{"compound": "Pd3Sn", "space_group": "I4/mmm, #139", "system": "at the lattice parameters of Ni3Sn", "method": "DFT-PBEsol", "phonon contribution to the basal-plane electrical resistivity at 300 K [μΩ cm]": 3.124, "phonon-limited electrical resistivity ρ_c at 300 K [μΩ cm]": 1.696, "electron-phonon coupling strength λ": 0.111, "electron mean free path at 300 K [nm]": 39.50}
{"compound": "Al2GaN4Sc", "space_group": "P3m1, #156", "system": "at 1.5 GPa", "method": "HSE06+BSE", "binding energy E_bind of the lowest momentum-direct exciton [eV]": 0.357, "E_opt (first bright exciton) [eV]": 3.924, "refractive index at 589 nm including excitonic effects": 2.417}